DFT results

PBE+D3(BJ) predicts that Ga2Sb2S3Te3 [Cm] has a calculated density of 5.223 g/cm^3, a nearest-neighbor distance averaged over all atoms of 2.475 Å, a lattice parameter a of 21.10 Å, a unit-cell edge length b of 3.985 Å, a lattice constant c of 6.524 Å and an interaxial angle β in the conventional cell of 92.64 °.
Experimentally, SrHfO3 (orthorhombic perovskite, Pnma) has a density of 7.6 g/cm³. DFT-PBE gives SrHfO3 [Imma] a calculated density of 7.428 g/cm^3, a nearest-neighbor distance averaged over all atoms of 2.184 Å, a lattice parameter a of 5.846 Å, a unit-cell edge length b of 8.209 Å, a lattice constant c of 5.853 Å and a smallest separation between any hafnium atom and another atom of 2.097 Å.
DFT-r2SCAN predicts that Ga7PAs6 [R3, rhombohedral] has a calculated density of 5.138 g/cm^3, a nearest-neighbor distance averaged over all atoms of 2.421 Å, a lattice parameter a of 10.54 Å, a lattice constant c of 9.759 Å and a mean Ga-site bond distance (CN = 4) of 2.440 Å.
When PbTiO3 (macedonite, tetragonal perovskite, P4mm) is measured, the density is 7.82 g/cm³. DFT-PBEsol gives lead(II) titanate [R3m, rhombohedral] a calculated density of 8.156 g/cm^3, a nearest-neighbor distance averaged over all atoms of 1.993 Å, a lattice parameter a of 5.564 Å, a lattice constant c of 6.905 Å and a mean Pb-site bond distance (CN = 12) of 2.811 Å.
DFT-PBEsol predicts that GaAl5Sb6 [Pmm2, orthorhombic] has a calculated density of 4.429 g/cm^3, a nearest-neighbor distance averaged over all atoms of 2.664 Å, a lattice parameter a of 4.361 Å, a unit-cell edge length b of 13.08 Å, a lattice constant c of 6.146 Å and a mean Sb-site bond distance (CN = 4) of 2.667 Å.
In the lab, V2O5 (Pmmn) shows a density of 3.357 g/cm³. DFT (LDA) gives divanadium pentoxide [I4/mmm, tetragonal] a calculated density of 2.894 g/cm^3, a nearest-neighbor distance averaged over all atoms of 1.764 Å, a lattice parameter a of 4.900 Å, a lattice constant c of 8.693 Å and a mean V-site bond distance (CN = 5) of 1.776 Å.
DFT-PBE predicts that CoPtAl2 [Imm2, orthorhombic] has a calculated density of 9.678 g/cm^3, a nearest-neighbor distance averaged over all atoms of 2.524 Å, a lattice parameter a of 4.001 Å, a unit-cell edge length b of 6.605 Å, a lattice constant c of 12.00 Å and an average distance from the Pt site to the atoms in its nearest-neighbour shell of 2.702 Å.
As measured, CO2 (solid, Pa-3) has a density of 1.53 g/cm³ (solid). DFT-PBEsol gives CO2 [C2/c] a calculated density of 3.526 g/cm^3, a nearest-neighbor distance averaged over all atoms of 1.376 Å, a lattice parameter a of 6.027 Å, a unit-cell edge length b of 10.51 Å, a lattice constant c of 6.035 Å and an interaxial angle β in the conventional cell of 119.9 °.